## SrYAgSe₃ (P2₁/m), (010)-oriented surface, film thickness 8.2 Å
HSE06 results
CBM depth below vacuum: 3.08 eV

## LiSnBr₃ (Cmc2₁), 2D sheet, 2 monolayers
HSE06 results
CBM depth below vacuum: 3.28 eV

## Pb₇S₅Se₂ (P-1), (100)-oriented surface, film thickness 8.2 Å
WC results
CBM depth below vacuum: 3.58 eV

## ThTlTe₂Br (P2₁/m), (010)-oriented surface, film thickness 4.4 Å
r2SCAN results
CBM depth below vacuum: 3.36 eV